Crystal & Space group & Case & Method & Remark & Result \\
\hline
LaRhAsN & P4/nmm & (100) surface, ending in LaRhAsN over LaRhAsN & DFT-r2SCAN & - & tensile surface stress averaged over directions -0.1 N/m \\
SrGeS3 & C2/m & (100) surface, ending in Sr over 2 S & r2SCAN+rVV10 & - & outer atoms move out from slab middle (Sr) -1.40 Å \\
YOF (yttrium oxyfluoride) & Pnma & (1 0 0) face, top layer F, then Y, from the bulk band edges & DFT-r2SCAN & - & electron affinity 1.64 eV \\
Hf$_2$RhIrAs$_2$ & Pm & rhodium vacancy defect, Wyck. 1a, frac. coords. 0.19 0 0.56, most defect-favoring growth limit & r2SCAN with HSE06 band edges & - & formation energy with Fermi level in mid gap 0.90 eV \\
Nb$_2$SiTe$_4$ & P2$_1$/c & - & r2SCAN+rVV10 & - & calculated layer band gap 0.59 eV; calculated layer least direct gap 0.65 eV; calculated layer band gap with spin-orbit coupling 0.58 eV \\
BaNiS$_2$ & P4/nmm & neutral barium vacancy defect, Ba-rich & DFT-r2SCAN & - & formation energy 6.26 eV \\
TiMoBi & Cmcm & - & r2SCAN+rVV10 & - & layer thickness between outermost nuclei 7.88 Å; layer spacing in the crystal 11.60 Å; shortest contact between layers 3.91 Å \\
polar orthorhombic hafnia & Pca2$_1$ & pair made of substitutional magnesium on the hafnium site and substitutional tantalum on the hafnium site & DFT-HSE06 & - & metastable transition level above valence band (0/-1) 0.96 eV; metastable transition level below conduction band (0/-1) 5.13 eV; metastable transition level above valence band (-2/-3) 5.60 eV; metastable transition level below conduction band (-2/-3) 0.48 eV; metastable transition level above valence band (-3/-4) 5.56 eV; metastable transition level below conduction band (-3/-4) 0.52 eV \\
LiNbCl6 & R-3 & Cl vacancy & r2SCAN+rVV10 with HSE06 band edges & further charges may be stable; The perfect crystal gains by a distortion that a defect or a carrier set off in another calculation, so it is probably unstable at 0 K, and these numbers are for the undistorted form & emission width at 300 K (hole capture at charge 0) 0.43 eV \\
TaI$_2$Cl$_3$ & P$\bar{1}$ & substitutional oxygen on the chlorine site, site multiplicity 2, Wyckoff letter i, coordinates 0.1, 0.78, 0.61 & r2SCAN+rVV10 with HSE06 band edges & - & unpaired electrons (charge +1) 0.00; unpaired electrons (charge 0) 1; unpaired electrons (charge -1) 0.00 \\
A15 V$_3$Ir & Pm$\bar{3}$n & (1 1 1) face, top layer 3 V, then Ir and, on the other side, top layer Ir, then 3 V & DFT-r2SCAN & - & mean surface energy 3.43 J/m²; mean tensile surface stress averaged over directions 2.9 N/m \\
Mg2CdS3 & Fdd2 & - & r2SCAN with HSE06 band edges & - & p type limit above valence band 0.40 eV; n type limit below conduction band -0.24 eV \\
potassium permanganate(100) slab & Pnma & KO-terminated, with O beneath, from the bulk band edges & DFT-HSE06 & - & electron affinity 4.50 eV \\
L10 FeNi & P4/mmm & (101) surface, ending in FeNi over FeNi & DFT-r2SCAN & - & tensile surface stress averaged over directions 2.1 N/m \\
Sr$_2$ZnP$_2$ & Cmc2$_1$ & substitutional chromium on the zinc site & DFT-HSE06 & - & transition level above valence band (+1/0) 0.13 eV; transition level below conduction band (+1/0) 1.41 eV; transition level above valence band (0/-1) 0.68 eV; transition level below conduction band (0/-1) 0.86 eV \\
ordered AgTe$_{0.5}$S$_{1.5}$ & Cc & substitutional fluorine on the sulfur site, Wyck. 4a, frac. coords. 0.26 0.46 0.68, most defect-favoring growth limit & r2SCAN with HSE06 band edges & - & formation energy with Fermi level at valence band top (charge +1) -0.25 eV; formation energy with Fermi level at valence band top (charge 0) 1.16 eV; formation energy with Fermi level at valence band top (charge -1) 2.24 eV \\
ordered In$_{0.25}$Ga$_{0.75}$N & Cm & (1 1 $\bar{1}$) face, top layer Ga$_2$N$_2$, then InGaN$_2$, from the bulk band edges & DFT-r2SCAN & - & electron affinity 4.56 eV \\
GdNiO3 & Pnma & neutral Gd vacancy, Gd-rich & r2SCAN+U & - & formation energy 12.71 eV \\
BaTeS$_3$ & Pnma & hydrogen at an interstitial site & r2SCAN+rVV10 with HSE06 band edges & - & transition level above valence band (+1/-1) 1.58 eV; transition level below conduction band (+1/-1) 1.10 eV \\
CrV$_2$S$_4$ & C2/m & (1 0 0) face, top layer half a layer of Cr, then S & DFT-r2SCAN & - & work function 3.85 eV \\
TbErAg$_2$Se$_4$ & Cmm2 & - & r2SCAN with HSE06 band edges & - & p type limit above valence band -0.24 eV; n type limit below conduction band 0.89 eV \\
ordered AgAlTe$_{0.5}$Se$_{1.5}$ & C2 & self-trapped hole & r2SCAN+rVV10 & no self-trapped carrier was found & trapping energy 0.00 eV \\
BaSrCu2Se2F2 & P4mm & interstitial H, in the growth that favours it most & r2SCAN with HSE06 band edges & - & formation energy with Fermi level in mid gap 2.18 eV \\
wurtzite gallium(III) nitride & P6$_3$mc & pair made of substitutional fluorine on the nitrogen site and substitutional silicon on the gallium site & DFT-HSE06 & - & net spin moment (charge +3) 0 μB; net spin moment (charge +1) 0 μB \\